crystal, space group, case, functional, remark, result
amorphous InGaZnO4 with 6.9 OH per nm², -, "surface O atom (bonded to Ga, and to Hf of the adsorbate; 0.6 Å below the adsorbate-free surface's top heavy atom) beside the adsorbed product of the step O-H* + O-Hf(NMe2)3* → (O)2Hf(NMe2)2* + HNMe2 (earlier: Hf(NMe2)4 binds at O-H and loses NMe2 as HNMe2), coverage 0.86 per nm²", PBEsol ΔSCF on r²SCAN+rVV10 geometries, "its lab check passed, but had no case like this; one small patch, and a learned potential made the glass; the surface is metastable, as it has a lower form; the product may have lower forms", "O 1s core-level binding energy (CLBE, from the surface's pre-adsorption vacuum level, aligned to one measured peak) 534.44 eV; O 1s chemical shift referenced to the substrate's own O 1s line -0.21 eV"
alpha-Al2O3, -, "platinum-for-aluminum substitution (PtAl), net magnetization 0 μB (q = +1), 1 μB (q = 0)", r2SCAN, -, mass-weighted displacement ΔQ between charge states +1 and 0 1.64 amu^½ Å; peak atomic displacement for the +1/0 charge-state pair 0.19 Å
polar orthorhombic (Pca21) Hf0.75Zr0.25O2 with Sc on 6.25% of the cation sites and compensating vacancies on 1.56% of the O sites, -, "stress-free, one quasi-random Hf23Zr7Sc2O63 cell, uniform polarization reversal with the polar and spacer layers swapping roles", r²SCAN+rVV10, not checked against measurements; another path to the same state is lower, ferroelectric switching energy barrier 103.9 meV per formula unit
surface-hydroxylated m-HfO2(-111) (2.3 OH_t and 2.3 OH_br per nm²), -, "C atom (bonded to 3 H and Al, and to Hf of the surface) of intact adsorbed AlHMe2, adsorbed at an areal density of 0.76/nm²", PBEsol ΔSCF on r²SCAN+rVV10 geometries, not checked against measurements; a bond of the surface opens, core-level C 1s binding-energy shift (relative to C bonded to 3 H and Al in gaseous AlHMe2) -1.43 eV
quartz-type GeO2, -, manganese at an interstitial site (Mn_i), HSE06, this charge state isn't settled, Mn–O nearest-neighbour bond length for charge +4 1.72 Å; Mn–O nearest-neighbour bond length for charge +3 1.95 Å; Mn–O nearest-neighbour bond length for charge +2 2.08 Å; Mn–O nearest-neighbour bond length for charge 0 2.01 Å
pristine (010) facet of Pnma NiSi (smallest lattice constant b), -, "Si atom (bonded to 2 F, and to 2 Si of the surface) of intact adsorbed SiF2, adsorbed at an areal density of 0.89/nm²", r²SCAN+rVV10, "the thin slab distorts; the surface is metastable, as it has a lower form; at best metastable, as a reacted form is lower", minimum Si–F bond length 1.59 Å; longest Si-F bond distance 1.60 Å; shortest bond length Si-Si (to the surface) 2.36 Å; longest bond length Si-Si (to the surface) 2.38 Å; perpendicular height above the outermost heavy atom of the adsorbate-free substrate 1.7 Å
a free-standing (100) film of 6 cation layers cut from non-polar orthorhombic (Pbcn) Hf0.5Zr0.5O2, -, "indexed on a 4.9 × 5.7 × 5.2 Å cell, Hf and Zr in alternate planes, with 2 H2O taken up on each face per 30 Å² cell", HSE06 on r²SCAN+rVV10 geometries, the same calculation in r2SCAN+rVV10 missed its lab check; the bare film is only metastable, "average adsorption energy E_ads per H2O molecule, referenced to the clean slab (negative if favourable) -1.738 eV"
NiSi2, Fm-3m, "fluorite-type structure, in tension along [111], other stresses relaxed", r2SCAN, -, length of the most stretched Si–Si bond at 12.5% tensile strain 2.955 Å; length of the most stretched Si–Si bond at 15% tensile strain 3.037 Å; length of the most stretched Si–Si bond at 17.5% tensile strain 3.124 Å; length of the most stretched Si–Si bond at 20% tensile strain 3.195 Å; length of the most stretched Si–Si bond at 22.5% tensile strain 3.269 Å; length of the most stretched Si–Si bond at 25% tensile strain 3.335 Å
As dangling bond (backed by two Ga and one As) with O in place of the As near the interface of Al2O3 on As-terminated GaAs(001), -, "within GaAs at 1.2 Å from interface 2, formed by Al2O3 and the lower GaAs(001) surface terminated by arsenic", HISS, one site in one model; not checked against measurements, passivation reaction energy (negative if exothermic) exchanging atoms with O2 molecules and grey As (Fermi level at mid-gap of GaAs) -0.67 eV
Ga2O3 in the amorphous state, -, "O atom (bonded to 3 Ga; 3.06 Å from the defect) at an O vacancy (charge 0; the missing O was bonded to 3 Ga; nearest metals Ga at 1.6 Å, Ga at 1.8 Å, Ga at 2.1 Å, Ga at 3.1 Å and Ga at 3.3 Å)", LAK on r²SCAN geometries, such values missed their lab check; a learned potential made the glass, ¹⁷O quadrupole coupling constant (C_Q) 4.50 MHz
a-InGaZnO (In:Ga:Zn = 3:1:2), -, "O atom (neighbours Ga at 1.86 Å (which has 4 O), Ga at 1.89 Å (4 O), Ga at 1.98 Å (3 O); 3.29 Å from the defect) at an O vacancy (charge 0; the missing O was bonded to 2 In, 1 Ga and 1 Zn; nearest metals In at 1.7 Å, Ga at 1.8 Å, In at 2.7 Å, Zn at 2.7 Å and Ga at 3.6 Å)", r2SCAN, not checked against measurements; a learned potential made the glass; with the core hole its sign may differ, O 1s BE shift (initial state only) vs. mean O BE of the defect-free film 0.58 eV; initial-state O 1s core-level binding energy shift relative to the same atom in the defect-free structure -0.35 eV
gas-phase dissociative ionization e⁻ + Fe(C2Me2)(CO)4 → Fe(C2Me2)(CO)3⁺ + CO + 2 e⁻, -, C2Me2: 2-butyne, B2GP-PLYP-D3(BJ)//ωB97X-D3(BJ), not checked against measurements; the double hybrid and the other functionals disagree; a ground state's spin is unsure, "Eth (thermochemical, 0 K) 9.71 eV"
polar-face SiO2/4H-SiC structure with one C atom near the interface replaced by O, -, "Si-coordinated site (CN = 4) in 4H-SiC, d = 0.5 Å from interface 1, (0001) Si face in contact with SiO2", HSE06, one site in one model; its depth differs with its charge; this method missed its lab check, "+2/+1 CTL referenced to the 4H-SiC VBM 1.50 eV; E_CBM − ε(+2/+1) in 4H-SiC 1.64 eV; trap energy ET − EV for the +2/+1 transition, with respect to the a-SiO2 valence band 3.67 eV; CTL (+2/+1) depth below the a-SiO2 CBM 3.80 eV; +1/0 CTL referenced to the 4H-SiC VBM 1.97 eV; E_CBM − ε(+1/0) in 4H-SiC 1.17 eV"
oxalic-acid-induced rupture of the W-O linkage in the WO2(OH)-OWO2OH cluster (a model of WO3) in aqueous solution, -, "microsolvated by 3 extra waters, 1 mol/L etchant, metal binds the entering ligand first", r²SCAN-D4/SMD//B3LYP-D4, "this method missed its lab check; the change with temperature is unreliable; the metal has fewer neighbors than in many solids, so may react far more easily than its film; the metal may hold too few waters; ωB97M-V's barriers on metals are below measured ones; forms with a further bridge, which can be much lower, were left out", log10(k_Eyring/s⁻¹) per bond at 80 °C with 1 mol/L etchant 6.3
Sb substituted at the Pd position in non-crystalline Pd80Si20, -, unweighted average over sites, PBEsol on r²SCAN geometries, not checked against measurements; a learned potential made the glass, substitutional energy with respect to bulk antimony and bulk palladium 0.22 eV
β-Si3N4(0001) with 6.0 NH2 and 6.0 NH per nm², -, "band of the rock of CH3 bonded to C (mixed with the Mo-N stretch of N bonded to C and Mo; the highest in wavenumber of 4 such; one mode per cell) at the reacting site after the step N-H* + Mo(NtBu)2(NMe2)2 → N-Mo(NtBu)2(NMe2)* + HNMe2, 1.5 nm² cell", rev-vdW-DF2, not checked against measurements; the product may have lower forms, infrared band strength per cell for out-of-plane polarisation 1.3 km/mol
Al(CH2CHCH2)I2* dissociation to AlI2* + CH2CHCH2* on NiAl(100)-Al, -, -, harmonic transition-state theory on rev-vdW-DF2, this method missed its lab check on barriers; an adsorbate has partly split, "log₁₀(k_−1/s⁻¹), reverse step, per site with θ = 1 for each reacting adsorbate, T = 300 °C 5.6"
In-Ga-O in the amorphous phase (In:Ga at. ratio 1:2), -, "O atom (bonded to 3 Ga at 1.84 to 2.11 Å), sample 7, generated by quenching, no defect introduced", LAK on r²SCAN geometries, such values missed their lab check; a learned potential made the glass, ¹⁷O quadrupole coupling constant (C_Q) 4.24 MHz
orthorhombic Pd3Be, Cmcm, -, r2SCAN, -, lattice constant a 2.8738 Å; lattice parameter b 9.5421 Å; cell parameter along the c axis 7.6277 Å
cubic Mg3CdTe4, P-43m, "scandium-for-cadmium substitution (ScCd), ordered phase of the alloy, optimal growth conditions for incorporation, chemical potentials of -2.06 eV (Sc) and 0 eV (Cd) relative to their elemental references", r²SCAN+rVV10 with HSE06 band edges, not checked against measurements, formation energy at the VBM for charge state +1 -0.61 eV; formation energy at the VBM for charge state -1 5.00 eV; energy of defect formation with the Fermi level at the gap centre 0.76 eV
"CH3CH2I(ads) → CH3CHI(ads) + H(ads) on Ru(0001) with 1.3 nm⁻² of preadsorbed 1,5-cyclooctadiene", -, "1.59 nm² cell, cod: 1,5-cyclooctadiene", harmonic transition-state theory on rev-vdW-DF2, "this method missed its lab check on clean surfaces' barriers; a lower path, on which other bonds change too, may exist; any barrier to entering the layer is left out; may be too fast, as any rise to the separated fragments isn't counted; a reactant or product has no intact minimum; further bonds break past the saddle", "log10 of the reactive sticking probability at 300 °C, assuming no blocking by the layer -0.1"
supported Nb_2 cluster on 1L SnS2 (1T polytype), -, "best structure found, including reacted configurations", r²SCAN+rVV10, "this method missed its lab check; it reacts with the surface, and a lower structure may well be missing", "energy gain per atom on clustering of isolated adatoms (positive if clustering is favorable) 0.74 eV; E_form per atom (vs. bulk metal) 0.26 eV; average binding energy per atom of the supported cluster, free-atom reference (positive = bound) 6.50 eV"
sphalerite (ZnS), -, "erbium-for-zinc substitution (ErZn), under the most favourable growth conditions for the dopant, Δμ_Er = -2.94 eV and Δμ_Zn = 0 eV relative to the elemental phases", r²SCAN with HSE06 band edges + a hydrogenic model with r²SCAN's band mass, the guest's 4f shell is frozen; not checked against measurements, formation energy at the VBM for charge state 0 2.78 eV
reaction Ni(iPr-amd)2(g) → Ni(s) + 2 CH3CH(CH3)NCHCH3(g) + 2 C2H2(g) + 2 HCN(g) + 3 H2(g), -, "iPr-amd: N,N'-diisopropylacetamidinate", ωB97M-V with measured sublimation enthalpies, this method missed its lab check, "change in enthalpy on reaction, ΔH, at 298 K 8.12 eV"